First-principles data

| Formula | Space group | Method | Result |
|---|---|---|---|
| Sn4Sr4O11 | P1 | DFT (r2SCAN) | electron band mass 0.72 mₑ |
| Pd2MgSr2 | C2/m | DFT (r2SCAN) | average volume of strontium atoms by Bader partitioning 21.8 Å^3; average volume of magnesium atoms by Bader partitioning 9.3 Å^3; average volume of palladium atoms by Bader partitioning 39.2 Å^3 |
| Al2Ag6Sr | P4/mmm | DFT (r2SCAN) | reflectivity at 450 nm 72 %; reflectivity at 550 nm 76 %; reflectivity at 633 nm 78 %; reflectivity at 650 nm 78 % |
| Li2O2 | Cmce | DFT (r2SCAN) | NN O–O separation 1.50 Å; d_NN(Li–O) 1.96 Å |
| TaZr3Sc4N8 | R-3m | DFT (r2SCAN) | magnitude of the Ta quadrupole coupling constant 195 MHz; highest pure quadrupole resonance frequency of tantalum 41.9 MHz |
| BiAgMg2 | P4/mmm | DFT (r2SCAN) | d_NN(Mg–Ag) 3.11 Å; d_NN(Mg–Bi) 3.11 Å |
| U3RaK4O12 | R-3m | r2SCAN with spin–orbit coupling | spin-orbit-induced spin splitting in the valence band 0.00 meV; k-linear spin-splitting coefficient of the valence band 0.00 eV Å; conduction-band spin splitting 0.00 meV; SOC-induced spin-splitting parameter α (conduction band) 0.00 eV Å |
| CrK4Br6 | C2/c | r2SCAN+U+rVV10 | energy separation between the spin-up and spin-down valence band maxima 1.81 eV; energy separation between the spin-up and spin-down conduction band minima 1.94 eV |
| Sn4CuRh3La2 | P-4m2 | DFT (r2SCAN) | reflectance dip wavelength 390 nm; dip reflectance 34 % |
| CoMoNbTi | F-43m | DFT (r2SCAN) | heat of formation -0.2 eV per atom |
| GaAuSr | P-6m2 | DFT (r2SCAN) | abs. cross section per particle volume (small sphere in water, 400–700 nm) 35 μm²/μm³; abs. cross section per particle volume (small sphere in water, 700–1350 nm) 6.8 μm²/μm³ |
| Pd3ScO6 | Cmmm | DFT (r2SCAN) | abs. cross section per particle volume (small sphere in water, 400–700 nm) 13 μm²/μm³; abs. cross section per particle volume (small sphere in water, 700–1350 nm) 2.9 μm²/μm³ |